DFT results

Ge on Hf's site in a stack of monoclinic HfO2(010) between Mo(110) electrodes with 5.6 more O per nm², 2.8 Å from the electrode's outer plane at interface 1, at a site bonded to 7 O, 9.4×10¹³ per cm² by DFT (r2SCAN) (remark: one site in one model; includes another atom's leaving its site) → ΔN_Bader of the electrode due to the defect (positive for electrons gained) -0.89, minimum bond length at the Ge atom (Ge–O bond) 1.900 Å, Bader effective charge of the Ge atom (negative = electrons gained) 1.38 e
Nb on Hf's site in a stack of monoclinic HfO2(010) between TiN(001) electrodes with 7.5 more O per nm², 3.0 Å from the electrode's outermost atomic layer at interface 1, bonded to 7 O, 9.4×10¹³ cm⁻² by LAK (remark: one site in one model) → ΔN_Bader of the electrode due to the defect (positive for electrons gained) 0.36, Bader effective charge of the Nb atom (negative = electrons gained) 2.88 e
Ge replacing Al in the Mo(110) / a-Al2O3 / Mo(110) stack with 6.2 O atoms per nm² in excess, 2.4 Å from the electrode's outermost atomic layer at interface 1, bonded to 5 O, 8.9×10¹³ cm⁻² by LAK (remark: one site in one model) → ΔN_Bader of the electrode due to the defect (positive for electrons gained) -0.29, Bader effective charge of the Ge atom (negative = electrons gained) 1.52 e
F on O's site in a stack of amorphous HfO2 between Ru(0001) electrodes, interface #1, 4.0 Å from the electrode's outermost atomic layer, in amorphous HfO2, CN = 3 (Hf), 10.5×10¹³/cm² by DFT (r2SCAN) (remark: one site in one model; the defect moves or rebonds away from this site) → ΔN_Bader of the electrode due to the defect (positive for electrons gained) 0.47, Bader effective charge of the F atom (negative = electrons gained) -0.79 e, minimum bond length at the F atom (F–Hf bond) 2.050 Å